First-principles data

DFT (r2SCAN) predicts that Si (001) covered by Gd$_{3}$Si$_{5}$, with Hf segregated at the interface has an interface energy E$_{int}$ of 0.75 J/m2.
DFT (r2SCAN) gives Si (110) covered by Ni$_{3}$Si, with H segregated at the interface an interface energy E$_{int}$ of 0.64 J/m2.
DFT (r2SCAN) gives ZrSi2 on BeTe(110) an interface energy E$_{int}$ of 0.72 J/m2.
DFT (r2SCAN) predicts that ErSb on ZnS(001) has an interface energy E$_{int}$ of -0.54 J/m2.
DFT (r2SCAN) predicts that AlN (10-10) covered by Mo has an interface energy E$_{int}$ of 2.83 J/m2.
DFT (r2SCAN) predicts that 6H-SiC (0001) covered by IrSn has an interface energy E$_{int}$ of 1.25 J/m2.
DFT (r2SCAN) gives La2Ni3 on BP(110) an interface energy E$_{int}$ of -0.42 J/m2.
DFT (r2SCAN) predicts that Hf on c-BN(110) has an interface energy E$_{int}$ of -0.02 J/m2.
DFT (r2SCAN) gives ZnO (000-1) covered by Au$_{3}$Zn an interface energy E$_{int}$ of 1.06 J/m2.
DFT (r2SCAN) predicts that α-Ga$_{2}$O$_{3}$ (0001) covered by YH$_{2}$ has an interface energy E$_{int}$ of -4.03 J/m2.
DFT (r2SCAN) predicts that AlN (000-1) covered by Ti$_{3}$AlC$_{2}$ has an interface energy E$_{int}$ of 0.02 J/m2.
DFT (r2SCAN) gives Si (111) covered by PtSi an interface energy E$_{int}$ of 0.82 J/m2.
DFT (r2SCAN) gives 4H-SiC (000-1) covered by LaCu$_{2}$ an interface energy E$_{int}$ of 1.39 J/m2.
DFT (r2SCAN) gives Si (001) covered by RhO$_{2}$ an interface energy E$_{int}$ of -6.51 J/m2.
DFT (r2SCAN) predicts that Ga$_{2}$AsSb (110) covered by PdSi has an interface energy E$_{int}$ of 0.58 J/m2.
DFT (r2SCAN) predicts that VNi2Ga on 6H-SiC(000-1) has an interface energy E$_{int}$ of 1.53 J/m2.
DFT (r2SCAN) predicts that Zn on c-BN(110) has an interface energy E$_{int}$ of 3.35 J/m2.
DFT (r2SCAN) predicts that ZnO (000-1) covered by PdSn$_{3}$ has an interface energy E$_{int}$ of 0.95 J/m2.
DFT (r2SCAN) predicts that Si (001) covered by ZrIr$_{2}$ has an interface energy E$_{int}$ of -0.06 J/m2.
DFT (r2SCAN) predicts that β-Ga$_{2}$O$_{3}$ (-201) covered by TiAl has an interface energy E$_{int}$ of -3.16 J/m2.
DFT (r2SCAN) predicts that InAs (001) covered by V$_{3}$Ge has an interface energy E$_{int}$ of 0.99 J/m2.
DFT (r2SCAN) predicts that Ni2Si on Si(111), with segregated Ag has an interface energy E$_{int}$ of 0.81 J/m2.
DFT (r2SCAN) gives GaAs (110) covered by YGa$_{6}$ an interface energy E$_{int}$ of 0.28 J/m2.
DFT (r2SCAN) gives BeTe (110) covered by Pd an interface energy E$_{int}$ of -0.47 J/m2.
DFT (r2SCAN) predicts that InGaP$_{2}$ (001) covered by ErS has an interface energy E$_{int}$ of 0.35 J/m2.
DFT (r2SCAN) gives Si (001) covered by AuCu$_{3}$ an interface energy E$_{int}$ of 0.71 J/m2.
DFT (r2SCAN) gives GaN (10-10) covered by LaOs$_{2}$ an interface energy E$_{int}$ of 0.51 J/m2.
DFT (r2SCAN) gives AlSb (001) covered by ScIr$_{2}$ an interface energy E$_{int}$ of 0.41 J/m2.
DFT (r2SCAN) predicts that La on ZnS(001) has an interface energy E$_{int}$ of -4.99 J/m2.
DFT (r2SCAN) predicts that YIn on H-terminated diamond(001) has an interface energy E$_{int}$ of 1.11 J/m2.
DFT (r2SCAN) predicts that 6H-SiC (000-1) covered by NbH$_{2}$ has an interface energy E$_{int}$ of 1.36 J/m2.
DFT (r2SCAN) gives ZnO (10-10) covered by PdIn an interface energy E$_{int}$ of 1.11 J/m2.